Calculated properties

DFT-r2SCAN run on low-density a-InGaZnO4 (ρ = 4.75 g/cm³), O atom (bonded to 1 In and 3 Zn; 3.28 Å from the defect) at an O vacancy holding one H (charge -1; as H on metal; the missing O was bonded to 3 In; nearest metals In at 1.6 Å, In at 1.9 Å, In at 2.1 Å, Zn at 3.0 Å and Zn at 3.3 Å) (remark: such values missed their lab check; a learned potential made the glass; it may ionize in a larger cell; metals trap two of the electrons, and in HSE06 such forms are almost never as stable as charge +1) finished: ¹⁷O quadrupole coupling constant (C_Q) = 2.42 MHz, quadrupole asymmetry parameter η = 0.34